Co4Ga3Ge (P4/mmm), uniaxial strain ∥ [110]: +0.5% by HSE12s -> magnetic moment 0.97 μB per atom
SrFe2Sb2 (P-3m1), lattice fixed to that of SrMn2Sb2 by MS-B86bl (remark: doubtful: it relaxed to a cell whose proportions differ from the given one's by over 8%) -> magnetic moment 1.27 μB per atom